Calculated properties

(101) face of α-cristobalite (SiO2) bearing 4.9 single silanols (≡Si–OH) per square nanometre, reaction O-H* + Si3H8 → O-SiH2(SiH3)* + SiH4 (first ligand exchange), in-plane supercell area of 1.63 nm² / transition-state theory on HSE06-D3(BJ)//r²SCAN+rVV10 with a ωB97M-V cluster correction (remark: r2SCAN+rVV10 missed its lab check on barriers) / log10(k/s⁻¹) from the adsorbed state at 300 °C -4.2 / log10(k/s⁻¹) from the adsorbed state at 400 °C -1.9
Ge(100)-(2×1) with SH-Ge-Ge-H dimers, all oriented the same way along the row, reaction S-H* + WF6 → S-WF5* + HF (first ligand exchange), A = 1.28 nm² per surface cell / transition-state theory on r²SCAN+rVV10 (remark: this method missed its lab check on barriers) / log10(k/s⁻¹) from the adsorbed state at 300 °C 3.1 / log10(k/s⁻¹) from the adsorbed state at 400 °C 4.2
unpassivated Si(111)-2×2 surface with silicon adatoms, reaction GeH3SiH3(g) → GeH2SiH3* + H* (dissociative adsorption; GeH2SiH3 goes to the Si adatom and H to the Si rest atom) at an adatom and the nearest rest atom (bare Si and bare Si), A = 1.54 nm² per surface cell / transition-state theory on r²SCAN+rVV10 (remark: this method missed its lab check on barriers) / log10(k/s⁻¹) from the adsorbed state at 800 °C 11.1 / log10(k/s⁻¹) from the adsorbed state at 1000 °C 11.3